Computed values

InGa8 (I4/mmm) by DFT (r2SCAN) → unscreened intraband plasma energy 10.82 eV, minimum Drude plasma frequency over polarization directions 10.45 eV, position of the lowest plasmon resonance 13.26 eV, localised surface plasmon Q factor (−ε_1/ε_2) for 633 nm light 2.9, absorptance averaged over the solar spectrum in the opaque limit 8 %, visible light transmittance of a 10 nm film 9 %
PtIr2Rh5 (I4/mmm, No. 139) by DFT (r2SCAN) → unscreened intraband plasma energy 7.91 eV, minimum Drude plasma frequency over polarization directions 7.28 eV, position of the lowest plasmon resonance 22.51 eV, localised surface plasmon Q factor (−ε_1/ε_2) for 633 nm light 1.0, absorptance averaged over the solar spectrum in the opaque limit 17 %, visible light transmittance of a 10 nm film 10 %
FeCaSrBaO6 (F-43m, No. 216) by r2SCAN+U → unscreened intraband plasma energy 1.67 eV, position of the lowest plasmon resonance 0.96 eV, above-plasmon transparency window width 0.00 eV, absorptance averaged over the solar spectrum in the opaque limit 78 %, visible light transmittance of a 10 nm film 77 %, average interband contribution to Im(ε) in the 800–2500 nm range 1.9
AlZn3Au4Y2 (P-4m2, No. 115) by DFT (r2SCAN) → unscreened intraband plasma energy 5.02 eV, minimum Drude plasma frequency over polarization directions 2.67 eV, position of the lowest plasmon resonance 10.96 eV, localised surface plasmon Q factor (−ε_1/ε_2) for 633 nm light 1.2, absorptance averaged over the solar spectrum in the opaque limit 29 %, visible light transmittance of a 10 nm film 42 %
Rh5Mg2B2As (P4/mbm, No. 127) by DFT (r2SCAN) → unscreened intraband plasma energy 2.79 eV, minimum Drude plasma frequency over polarization directions 2.51 eV, position of the lowest plasmon resonance 21.13 eV, absorptance averaged over the solar spectrum in the opaque limit 46 %, visible light transmittance of a 10 nm film 24 %, hyperbolic window width 0.00 eV
PdNdSb2 (P4/nmm, No. 129) by DFT (r2SCAN) → unscreened intraband plasma energy 4.06 eV, minimum Drude plasma frequency over polarization directions 2.38 eV, position of the lowest plasmon resonance 15.28 eV, localised surface plasmon Q factor (−ε_1/ε_2) for 633 nm light 0.34, absorptance averaged over the solar spectrum in the opaque limit 40 %, visible light transmittance of a 10 nm film 39 %
CaRh5Sb2 (Immm) by DFT (r2SCAN) → unscreened intraband plasma energy 3.74 eV, minimum Drude plasma frequency over polarization directions 3.24 eV, position of the lowest plasmon resonance 14.20 eV, localised surface plasmon Q factor (−ε_1/ε_2) for 633 nm light 0.28, absorptance averaged over the solar spectrum in the opaque limit 38 %, visible light transmittance of a 10 nm film 23 %
GaTi2ZrC (P4/mmm, No. 123) by DFT (r2SCAN) → unscreened intraband plasma energy 3.01 eV, position of the lowest plasmon resonance 16.90 eV, absorptance averaged over the solar spectrum in the opaque limit 51 %, visible light transmittance of a 10 nm film 18 %, hyperbolic window width 0.00 eV, average interband contribution to Im(ε) in the 800–2500 nm range 19
AgBaGe (Imm2, No. 44) by DFT (r2SCAN) → unscreened intraband plasma energy 2.01 eV, minimum Drude plasma frequency over polarization directions 1.65 eV, position of the lowest plasmon resonance 10.07 eV, absorptance averaged over the solar spectrum in the opaque limit 53 %, visible light transmittance of a 10 nm film 23 %, hyperbolic window width 0.00 eV
CuPt3Ca3 (Cmcm, No. 63) by DFT (r2SCAN) → unscreened intraband plasma energy 3.67 eV, minimum Drude plasma frequency over polarization directions 3.33 eV, position of the lowest plasmon resonance 9.06 eV, localised surface plasmon Q factor (−ε_1/ε_2) for 633 nm light 0.16, absorptance averaged over the solar spectrum in the opaque limit 47 %, visible light transmittance of a 10 nm film 39 %
BiPdSb (F-43m, No. 216) by r2SCAN+rVV10 → unscreened intraband plasma energy 4.15 eV, position of the lowest plasmon resonance 14.80 eV, localised surface plasmon Q factor (−ε_1/ε_2) for 633 nm light 0.26, absorptance averaged over the solar spectrum in the opaque limit 28 %, visible light transmittance of a 10 nm film 17 %, average interband contribution to Im(ε) in the 800–2500 nm range 85
Mo3ZrB2C2 (Amm2, No. 38) by DFT (r2SCAN) → unscreened intraband plasma energy 4.38 eV, minimum Drude plasma frequency over polarization directions 2.41 eV, position of the lowest plasmon resonance 23.46 eV, absorptance averaged over the solar spectrum in the opaque limit 42 %, visible light transmittance of a 10 nm film 21 %, hyperbolic window width 0.00 eV
Zn17Gd2 (R-3m, No. 166) by DFT (r2SCAN) → unscreened intraband plasma energy 4.02 eV, minimum Drude plasma frequency over polarization directions 3.97 eV, position of the lowest plasmon resonance 12.42 eV, localised surface plasmon Q factor (−ε_1/ε_2) for 633 nm light 0.00, absorptance averaged over the solar spectrum in the opaque limit 35 %, visible light transmittance of a 10 nm film 14 %
NiTeS2 (R-3m) by DFT (r2SCAN) → unscreened intraband plasma energy 3.71 eV, position of the lowest plasmon resonance 20.61 eV, localised surface plasmon Q factor (−ε_1/ε_2) for 633 nm light 0.30, absorptance averaged over the solar spectrum in the opaque limit 39 %, visible light transmittance of a 10 nm film 33 %, average interband contribution to Im(ε) in the 800–2500 nm range 39
Pt2Ge (I4/mmm, No. 139) by DFT (r2SCAN) → unscreened intraband plasma energy 7.17 eV, minimum Drude plasma frequency over polarization directions 5.97 eV, localised surface plasmon Q factor (−ε_1/ε_2) for 633 nm light 0.35, absorptance averaged over the solar spectrum in the opaque limit 35 %, visible light transmittance of a 10 nm film 30 %, average interband contribution to Im(ε) in the 800–2500 nm range 17
BiLa4Se2S (Imma, No. 74) by r2SCAN+rVV10 → unscreened intraband plasma energy 2.80 eV, minimum Drude plasma frequency over polarization directions 2.70 eV, position of the lowest plasmon resonance 11.09 eV, absorptance averaged over the solar spectrum in the opaque limit 58 %, visible light transmittance of a 10 nm film 60 %, hyperbolic window width 0.00 eV